Simulation summary

- hexagonal Cs3Zr2Cl9 in P63/mmc, species: Cl2: r2SCAN+rVV10 Cl2 release energy 6.05 eV per molecule, mass loss as Cl2 in the first decomposition step 15.8 %
- rhombohedral Pb3EuCl8 in R-3m: r2SCAN+rVV10 (remark: the crystal is unstable) Cl2 release energy 4.01 eV per molecule
- monoclinic Fe2HfCl10 in C2/m: r2SCAN+rVV10 Cl2 release energy 2.07 eV per molecule, mass loss as Cl2 in the first decomposition step 5.5 %